Simulation summary

revTPSS run on In3S4 (P-43m, no. 215) (remark: doubtful: it includes the strain energy of another functional's geometry) finished: energy difference ΔE with respect to the Fd-3m phase = 83.25 meV atom⁻¹
LAK run on rutile tin dioxide finished: energy difference ΔE with respect to the Fd-3m phase = -302.0 meV atom⁻¹
non-SCC DFTB (tight binding) run on silica (P6222, no. 180) finished: energy difference ΔE with respect to the Fd-3m phase = -25.27 meV atom⁻¹
HSEsol run on HfS2 (P63/mmc) (remark: doubtful: it includes the strain energy of another functional's geometry) finished: energy difference ΔE with respect to the Fd-3m phase = 223.3 meV atom⁻¹